Simulation summary

[r2SCAN meta-GGA] a-InGaZnO4 (cooling rate 270 K/ps), O atom (bonded to 2 Ga and 2 Zn; 3.20 Å from the defect) at an O vacancy holding one H (charge +1; as H on metal; the missing O was bonded to 1 Ga and 3 Zn; nearest metals Ga at 1.8 Å, Zn at 2.1 Å, Zn at 2.3 Å, Zn at 2.8 Å and Zn at 2.9 Å) (remark: not checked against measurements; a learned potential made the glass; without the cell's charged background, about 0.2 eV higher per unit of positive charge; with the core hole its sign may differ): initial-state contribution to the O 1s binding energy shift from the average over O atoms in the defect-free film = 0.20 eV, initial-state O 1s core-level binding energy shift relative to the same atom in the defect-free structure = 0.15 eV